{"formula": "Ti3P-type Ta3Ge", "case": "(120)-oriented surface", "xc": "r²SCAN", "surface energy per unit area [J/m²]": 2.5}